Computed values

formula & case & method & remark & result \\
\hline
freestanding HfO₂ membrane with (110) faces and 4 cation layers, derived from the centrosymmetric Pbcn polymorph & hkl in the 4.9 × 5.7 × 5.2 Å cell setting, 3 H₂O/39 Å² adsorbed on each face & r²SCAN+rVV10 & not checked against measurements; some molecules are loosely bound and turn easily; sensitive to the arrangement of H & absolute vacuum-level difference between the two surfaces 0.01 eV; IP − IP_bare (each from the bulk valence band edge and averaged over both faces) 0.38 eV \\
clean Ru(0001) surface & reaction Ru(C6H6)(chd) → C12H13Ru* + H* (by C-H scission; Ru(C6H6)(chd) = (benzene)(1,3-cyclohexadiene)ruthenium) at a full inhibitor layer of acetylacetone (enol) (bound by Hacac → C5H7O2* + ½ H2; 2.5 per nm²), cell footprint 1.57 nm² & r²SCAN+rVV10 & an unconfirmed saddle; the inhibitors move aside, over an unknown barrier & transition-state Bader charge of the reacting C atom -0.21 e; transition-state Bader charge of the reacting H atom -0.03 e \\
N occupying the oxygen site in amorphous 2:1:2 In-Ga-Zn oxide & fourfold O site in the pristine host, with Ga at 1.90 Å and Zn at 2.05, 2.05 and 2.05 Å & DFT (r2SCAN) & a learned potential made the glass; not checked against measurements, and a related check on crystals missed; the RPA puts such levels lower in energy; one site in one model & transition level ε(1+/1-) measured down from the CBM -0.06 eV \\
H⁻ + WH₃⁺ (rearranged) ion-pair channel of gas-phase WH₄ under electron impact & - & CCSD(T)//ωB97X-D3(BJ) & not checked against measurements; a ground state's spin is unsure & 0 K thermochemical threshold energy 10.68 eV \\